Within DFT-HSE06, a neutral Si vacancy in K2SiH6 in Fm-3m (36-atom cell, from the pure elements) is found to have an E<sub>form</sub> of 1.83 eV.